1. NaCaP in P4/nmm: DFT (LDA) lowest zone-centre optic mode frequency (negative when imaginary) -61.11 cm⁻¹
2. NaLiS in #216: PET-MAD-S 1.6+D3(BJ) (machine-learned potential) lowest zone-centre optic mode frequency (negative when imaginary) 255.0 cm⁻¹
3. Ca<sub>2</sub>Mg<sub>3</sub>Au in #166: DFT-PBEsol lowest zone-centre optic mode frequency (negative when imaginary) 45.78 cm⁻¹, ρ<sub>ph</sub>(300 K) in the ab plane 16.07 μΩ·cm, c-axis electron-phonon resistivity at 300 K 14.40 μΩ·cm, electron-phonon mass enhancement parameter λ 0.337, electronic mean free path at T = 300 K 8.981 nm
4. CsMgAgS2 in Cmme, +3% biaxial strain in the (010) plane, other dimensions held: DFT-HSE06 lowest zone-centre optic mode frequency (negative when imaginary) 14.80 cm⁻¹
5. Sc<sub>2</sub>CdIn in #225: HISS lowest zone-centre optic mode frequency (negative when imaginary) 121.3 cm⁻¹
6. VMoSi<sub>3</sub>Ge in #8: PET-MAD-S 1.6 (machine-learned potential) lowest zone-centre optic mode frequency (negative when imaginary) 183.8 cm⁻¹
7. BeZnGeTe<sub>4</sub> in #82: DFT-HSE06 lowest zone-centre optic mode frequency (negative when imaginary) 63.68 cm⁻¹
8. Cs<sub>2</sub>K<sub>2</sub>Mg<sub>4</sub>SbAs<sub>3</sub> in #107, -0.75% biaxial strain parallel to (001): DFT-r2SCAN lowest zone-centre optic mode frequency (negative when imaginary) 49.98 cm⁻¹
9. SrAl4S7 in C2/c, +1% uniaxial strain along [010]: DFT-r2SCAN lowest zone-centre optic mode frequency (negative when imaginary) 41.98 cm⁻¹, mean high-frequency relative permittivity 4.111, mean long-wavelength refractive index 2.028
10. β-Sn in I41/amd, +1% biaxial strain in the (110) plane: GFN1-xTB (tight binding) lowest zone-centre optic mode frequency (negative when imaginary) -56.73 cm⁻¹
11. TaNiGa in #187: DFT-PBEsol lowest zone-centre optic mode frequency (negative when imaginary) 104.0 cm⁻¹
12. ordered HgS<sub>0.75</sub>Se<sub>0.25</sub> in #156: DFT-r2SCAN lowest zone-centre optic mode frequency (negative when imaginary) 17.99 cm⁻¹
13. Ti2Al3 in P4/m: PET-MAD-S 1.6 (machine-learned potential) lowest zone-centre optic mode frequency (negative when imaginary) 200.0 cm⁻¹
14. Zr<sub>3</sub>TiBi<sub>2</sub>P<sub>2</sub> in #156: PET-OMat-S (machine-learned potential) lowest zone-centre optic mode frequency (negative when imaginary) 64.93 cm⁻¹
15. MnAl2 in P6/mmm: SevenNet-l3i5 (machine-learned potential) (remark: not the ground state) lowest zone-centre optic mode frequency (negative when imaginary) -121.2 cm⁻¹
16. ordered Si<sub>0.5</sub>Sn<sub>0.5</sub> in #186, -0.5% biaxial strain parallel to (0001): MACE-MPA-0 (machine-learned potential) lowest zone-centre optic mode frequency (negative when imaginary) 34.47 cm⁻¹
17. Rb<sub>3</sub>Ag<sub>3</sub>Sb<sub>2</sub> in #166: PET-OMat-S+D3(BJ) (machine-learned potential) lowest zone-centre optic mode frequency (negative when imaginary) 39.29 cm⁻¹
18. Ge<sub>2</sub>PtS<sub>2</sub>Te in #156: DFT-r2SCAN lowest zone-centre optic mode frequency (negative when imaginary) -58.61 cm⁻¹
19. Ga<sub>5</sub>N<sub>2</sub>As<sub>2</sub>Sb in #160: BEEF-vdW (remark: doubtful: differences from other cells or methods may come from unequal k-meshes, smearings or other settings) lowest zone-centre optic mode frequency (negative when imaginary) 21.17 cm⁻¹
20. Ba<sub>2</sub>MgAl<sub>2</sub>As<sub>4</sub> in #12: DFT-PBEsol lowest zone-centre optic mode frequency (negative when imaginary) 48.56 cm⁻¹, isotropic average of the lattice thermal conductivity tensor at 300 K 1.914 W/(m·K), direction-averaged lattice contribution to the thermal conductivity at 300 K with every element isotopically pure 1.919 W/(m·K)
21. La<sub>3</sub>LuO<sub>6</sub> in #156, under uniaxial strain of +2.4% in the [0001] direction: DFT-PBEsol lowest zone-centre optic mode frequency (negative when imaginary) 54.35 cm⁻¹, mean high-frequency relative permittivity 4.817, mean long-wavelength refractive index 2.195, n<sub>e</sub> − n<sub>o</sub> -0.038
22. Ba<sub>2</sub>YAuO<sub>6</sub> in #225: DFT-r2SCAN lowest zone-centre optic mode frequency (negative when imaginary) 61.27 cm⁻¹, mean high-frequency relative permittivity 5.243, mean long-wavelength refractive index 2.290, n<sub>e</sub> − n<sub>o</sub> 0.000
23. HfTa<sub>2</sub>Mo in #123: DFT-PBEsol lowest zone-centre optic mode frequency (negative when imaginary) 79.46 cm⁻¹, ρ<sub>ph</sub>(300 K) in the ab plane 22.32 μΩ·cm, c-axis electron-phonon resistivity at 300 K 35.58 μΩ·cm, electron-phonon mass enhancement parameter λ 0.973, electronic mean free path at T = 300 K 2.831 nm
24. Sc<sub>2</sub>NiPd in #123: MACE-MPA-0 (machine-learned potential) lowest zone-centre optic mode frequency (negative when imaginary) 100.9 cm⁻¹
25. Co<sub>2</sub>Al<sub>3</sub> in #139: DFT-HSE06 lowest zone-centre optic mode frequency (negative when imaginary) 169.5 cm⁻¹
26. MgLiVO4 in Cmcm, at 5 GPa: DFT-PBEsol lowest zone-centre optic mode frequency (negative when imaginary) 107.0 cm⁻¹, mean high-frequency relative permittivity 3.698, mean long-wavelength refractive index 1.923
27. ordered In<sub>0.25</sub>Ga<sub>0.75</sub>As in #25: GFN1-xTB (tight binding) lowest zone-centre optic mode frequency (negative when imaginary) 37.55 cm⁻¹
28. ordered VMo<sub>0.75</sub>W<sub>0.25</sub> in #69: SevenNet-0 (machine-learned potential) (remark: doubtful: it relaxed to a cell whose proportions differ from the given one's by over 8%) lowest zone-centre optic mode frequency (negative when imaginary) 45.82 cm⁻¹
29. HfFeIrIn in F-43m, +2.4% biaxial strain in the (110) plane, other dimensions held: DFT-r2SCAN lowest zone-centre optic mode frequency (negative when imaginary) 142.7 cm⁻¹
30. BeCd<sub>3</sub>Te<sub>4</sub> in #38: DFT-PBEsol lowest zone-centre optic mode frequency (negative when imaginary) 24.22 cm⁻¹
31. CdZn3Se4 in P3m1: DFT-PBEsol lowest zone-centre optic mode frequency (negative when imaginary) 33.45 cm⁻¹, isotropic average of the lattice thermal conductivity tensor at 300 K 6.203 W/(m·K), phonon thermal conductivity κ<sub>ph</sub> in the plane normal to c at 300 K 6.813 W/(m·K), c-axis component of the lattice thermal conductivity tensor at 300 K 4.981 W/(m·K), direction-averaged lattice contribution to the thermal conductivity at 300 K with every element isotopically pure 6.396 W/(m·K)
32. Ba<sub>4</sub>H<sub>4</sub>At<sub>3</sub>Cl in #107: DFT-r2SCAN lowest zone-centre optic mode frequency (negative when imaginary) 44.83 cm⁻¹, mean high-frequency relative permittivity 4.158, mean long-wavelength refractive index 2.039, n<sub>e</sub> − n<sub>o</sub> -0.008